Simulation summary

According to detailed balance with unit sticking on r2SCAN+rVV10//rev-vdW-DF2, PH3/Rh(111) (remark: the same calculation in rev-vdW-DF2 missed its lab check on binding energies; the slab's lower magnetic state isn't used) has a log10 k_des (s⁻¹) at 200 °C of -4.3, a log10 k_des (s⁻¹) at 300 °C of -1.0 and a log10 k_des (s⁻¹) at 400 °C of 1.4.

According to detailed balance with unit sticking on r2SCAN+rVV10//rev-vdW-DF2, (CH3)3CNH2 on β-Mo2N(001) with both Mo and N atoms in the terminating layer (remark: the same calculation in rev-vdW-DF2 missed its lab check on binding energies) has a log10 k_des (s⁻¹) at 200 °C of -0.5, a log10 k_des (s⁻¹) at 300 °C of 2.5 and a log10 k_des (s⁻¹) at 400 °C of 4.7.

At the detailed balance with unit sticking on optB88-vdW//rev-vdW-DF2 level, Al(CH3CH(CH2)CH3)3 adsorbed on Al-terminated Al3Ta(110) (remark: the same calculation in rev-vdW-DF2 missed its lab check on binding energies; some starts fell apart, so it may be short-lived) shows a log10 k_des (s⁻¹) at 200 °C of 6.2, a log10 k_des (s⁻¹) at 300 °C of 8.4 and a log10 k_des (s⁻¹) at 400 °C of 9.9.

According to detailed balance with unit sticking on r2SCAN+rVV10//rev-vdW-DF2, SiH3I adsorbed on Si-terminated ZrSi2(021) (axes c < a < b) (remark: the same calculation in rev-vdW-DF2 missed its lab check on binding energies) has a log10 k_des (s⁻¹) at 200 °C of 10.8, a log10 k_des (s⁻¹) at 300 °C of 11.7 and a log10 k_des (s⁻¹) at 400 °C of 12.3.

According to detailed balance with unit sticking on r2SCAN+rVV10//rev-vdW-DF2, AlCl3 adsorbed on Al/Rh-terminated RhAl(110) (remark: the same calculation in rev-vdW-DF2 missed its lab check on binding energies) has a log10 k_des (s⁻¹) at 200 °C of -5.7, a log10 k_des (s⁻¹) at 300 °C of -1.9 and a log10 k_des (s⁻¹) at 400 °C of 0.7.

According to detailed balance with unit sticking on r2SCAN+rVV10//rev-vdW-DF2, SiI2 on Si-terminated tetragonal WSi2(112) (remark: the same calculation in rev-vdW-DF2 missed its lab check on binding energies; a pose with a barely broken bond is lower; some starts fell apart, so it may be short-lived) has a log10 k_des (s⁻¹) at 200 °C of -11.8, a log10 k_des (s⁻¹) at 300 °C of -6.7 and a log10 k_des (s⁻¹) at 400 °C of -3.2.

At the detailed balance with unit sticking on r2SCAN+rVV10//rev-vdW-DF2 level, CH2NH adsorbed on Si-terminated C54-TiSi2(111) (remark: the same calculation in rev-vdW-DF2 missed its lab check on binding energies) shows a log10 k_des (s⁻¹) at 200 °C of -2.1, a log10 k_des (s⁻¹) at 300 °C of 1.4 and a log10 k_des (s⁻¹) at 400 °C of 3.8.

At the detailed balance with unit sticking on optB88-vdW//rev-vdW-DF2 level, HN(CH3)2 adsorbed on Al-terminated Al3Ti(110) (remark: the same calculation in rev-vdW-DF2 missed its lab check on binding energies) shows a log10 k_des (s⁻¹) at 200 °C of 5.3, a log10 k_des (s⁻¹) at 300 °C of 7.2 and a log10 k_des (s⁻¹) at 400 °C of 8.6.